Formula  Case  Theory  Remark  E(+1/-1) − E$_{V}$, with E$_{V}$ of amorphous HfO$_{2}$ [eV]
interstitial H near the interface of amorphous HfO2 on amorphous SiO2  0.5 Å into the amorphous SiO2 from interface 2, bonded to 1 O at charge +1, bonded to 1 Si at charge -1  HISS  one site in one model; the same calculation in HSE06 missed its lab check  4.65